Simulation summary

| crystal | case | functional | remark | vacuum level on the side the polarization points toward minus that on the opposite side [eV] |
|---|---|---|---|---|
| unsupported (001) nanosheet comprising 6 cationic layers of orthorhombic Pca21-Hf0.5Zr0.5O2 | polar axis c, Hf and Zr in alternate planes, with 1 H2O taken up on each face per 26 Å² cell, faces named by its polarization as cut | r²SCAN+rVV10 | not checked against measurements; the film left that phase as it relaxed, and what it became depends on the search; sensitive to the arrangement of H | -0.41 |
| unsupported (111) nanosheet comprising 5 cationic layers of orthorhombic Pca21-ZrO2 | polar axis c, with 1 × (3 O replaced by 2 N) on each face per 46 Å² cell | LDA on r²SCAN+rVV10 geometries | not checked against measurements | -0.96 |